First-principles data

Compound  Space group  Functional  Remark  Result
Pt  Fm-3m  r²SCAN  -  DOS within ~0.2 eV of E_F 1.785 states/eV per atom; Fermi velocity averaged over the Fermi surface 4.239 10⁵ m/s
Al2NP  R3m  PET-OMAD-S (machine-learned potential)  without LO-TO splitting  top zone-centre optical mode 647 cm-1